First-principles data

Formula, Theory, Remark, Result
C2/m Sr₂Ru₃O₁₀(100) on I4/mcm CuAl₂(211), r2SCAN+rVV10, -, work of separation W_sep 3.16 J m⁻²; smallest cross-interface atomic separation 1.73 Å; contact potential across the interface -0.09 eV
Tl(0001) on NiSi(111) (MnP structure), r2SCAN+rVV10, -, work of separation W_sep 1.47 J m⁻²; work of adhesion (lesser of the work of separation and twice the metal surface energy) 0.94 J m⁻²; angle of contact 0 deg; interfacial spacing d 1.87 Å
Pnma Ni₂Si(100) on C2/m Lu₂Si₂O₇(110), r2SCAN+rVV10, this method failed a lab check: work of separation, work of separation W_sep 1.40 J m⁻²
P3̄m1 PtS₂(0001) on P3̄m1 Li₂CeN₂(0001), r2SCAN+rVV10, -, work of separation W_sep 0.70 J m⁻²; smallest cross-interface atomic separation 2.78 Å; interface dipole potential step ΔV 2.33 eV